Calculated properties

| Compound | Symmetry | System | Functional | Remark | Result |
|---|---|---|---|---|---|
| reaction H2O* → OH* + H* on Si-terminated IrSi(011) (axes b < a < c) precovered with 5.1 OH per nm² | - | surface cell area 1.57 nm² | r²SCAN+rVV10//rev-vdW-DF2 | the same calculation in rev-vdW-DF2 missed its lab check on clean surfaces' barriers; the layer rearranges into a higher form than its reference, and a lower one may exist | reverse activation barrier from the separately adsorbed products 1.15 eV |
| tetragonal (P42/nmc) ZrO2 co-doped with 6.25 at.% Mg and 6.25 at.% W (cation basis) | - | cell and ions relaxed to zero stress, single Zr28Mg2W2O64 SQS cell | GGA-PBEsol | the same calculation in r2SCAN+rVV10 missed its lab check; the tetragonal cell is distorted, and is tetragonal only on average | energy relative to the polar Pca21 phase 10.8 meV per formula unit |
| 4H-SiC | P63mc | S on C's site next to Ti on Si's site, 4H polytype, charge +2, on the C site with 4 Si at 1.89 Å and the Si site with 4 C at 1.88 to 1.89 Å, atom: S with 3 Si at 2.19 Å and 1 Ti at 2.46 Å, part of the defect | PBEsol ΔSCF on r²SCAN geometries | such values missed their lab check, which had only other elements | core-level S 2p binding-energy shift (relative to S on C's site at charge +2) -0.42 eV |
| gas-phase ligand-exchange reaction Mo(CH3)F5 + Al(CH3)3 → Mo(CH3)2F4 + Al(CH3)2F | - | - | CCSD(T)//ωB97X-D3(BJ) | not checked against measurements | reaction enthalpy at 298 K -123.2 kJ/mol |